First-principles data

## bare W(110), H2O adsorbed on a full inhibitor layer of benzaldehyde (bound by benzaldehyde → C7H5O* + ½ H2; 2.0 per nm²), 1.48 nm² cell
r2SCAN+rVV10 results
remark: this method missed its lab check on layers' densities and losses; includes a rearrangement of the surface
E_ads of the molecule (negative = bound): -0.55 eV